Computed values

crystal, symmetry, case, functional, remark, result
4H-SiC, P63mc, "Cl on C's site next to vanadium (V, which isn't a vacancy) on Si's site, on the quasi-cubic site of C and the quasi-cubic site of Si, net spin 1 μB at charge +3 and 2 μB at charge +2", HSE06, "from an extrapolated curve; such barriers missed their lab check, and real ones can be far lower", classical capture barrier from the configuration-coordinate curves (hole capture at charge +2) 0.01 eV
the reaction CH3C(C)C(C)CH3* → CH3C(C)C(C)CH2* + H* on Al/Ru-terminated RuAl(110), -, -, harmonic transition-state theory on r2SCAN+rVV10//rev-vdW-DF2, the same calculation in rev-vdW-DF2 missed its lab check on barriers; the slab's lower magnetic state isn't used, "log10 of the forward rate constant in s⁻¹ (200 °C) 4.4; log10 of the forward rate constant in s⁻¹ (300 °C) 5.7; log10 of the forward rate constant in s⁻¹ (400 °C) 6.7; log10 of the backward rate constant in s⁻¹ (300 °C, per site at unit coverages) 5.6"
gaseous Pd(MeCp)(allyl)⁺, -, "doublet, cation of: (allyl)(methylcyclopentadienyl)palladium", ωB97X-D3(BJ), -, shortest Pd-C distance (center to ligand) 2.136 Å; longest Pd-C distance (center to ligand) 2.313 Å; MeCp-Pd-allyl angle 171 degrees
Mo3Al, Pm-3n, "V migration by the vacancy mechanism, on Mo's site, paired with a vacancy of Mo", r²SCAN, not checked against measurements; an upper bound; activation energies built on it missed their lab check, migration barrier (in all three dimensions) 3.29 eV; top of the highest hop in which the guest moves (above the lowest guest-vacancy pair) 3.07 eV